Computed values

[PET-OMat-S (machine-learned potential)] Zr2AlN MAX phase, (10-10)-oriented surface, film 11.2 angstroms in thickness: surface formation energy = 1.95 J/m^2
[PBEsol] ordered Hf0.5Zr0.5O2 in Pc, No. 7: lattice parameter along the a axis = 5.056 Å, length of lattice vector b = 5.035 Å, unit-cell edge length c = 5.240 Å, mass per unit volume = 8.310 g cm⁻³, nearest-neighbor distance averaged over all atoms = 2.063 Å, lattice angle β of the conventional cell = 90.16 °
[HSE06] ordered Mg0.5Cd0.5Te in R3m, No. 160: computed lowest direct bandgap = 2.046 eV
[r2SCAN] ordered Ta0.8Nb0.2C in R-3m, No. 166, Va_C[0] (site 1 of 3), 40-atom simulation cell, with respect to the elemental phases (remark: doubtful: it includes the strain energy of another functional's geometry): energy of formation = 0.44 eV
[PBE0@PBE] monoclinic AlNbO4 in C2/m, (100) surface, 17.5 Å film: E_vac − E_VBM = 9.28 eV
[LDA] rutile VO2 in P42/mnm, (100) surface, 9.2 Å film: total magnetic moment per atom = 0.33 Bohr magnetons per atom
[PBEsol] tantalum vanadium oxide TaVO5 in P2_1/m, No. 11, (0 1 0)-oriented surface, film 3.7 angstroms in thickness: E_vac − E_CBM = 5.03 eV
[PBEsol] ScInSi2O7 in C2, No. 5, Va_O[0] (site 2 of 4), 33-atom simulation cell, with respect to the elemental phases: energy of formation = 4.89 eV
[PBEsol] WMoSe2Te2 in P-6m2, No. 187, Bi_Te, 1/8 substitution (remark: doubtful: it includes the strain energy of another functional's geometry): ΔE_sub = 1.24 eV
[SevenNet-l3i5 (machine-learned potential)] ordered Sn0.75Ge0.25O2 in Pmm2, No. 25, Va_Sn[0] (site 1 of 6), 24-atom simulation cell, with respect to the elemental phases: energy of formation = 11.39 eV
[LDA] MgC2 in I4/mmm, (001) surface, 8.4 Å film: E_vac − E_CBM = 4.56 eV
[AM05] palladium nickel silicide PdNiSi2 in Pmn2_1, No. 31, (0 1 0)-oriented surface, film 10.7 angstroms in thickness (remark: doubtful): DOS within ~0.2 eV of E_F = 0.333 states/eV per atom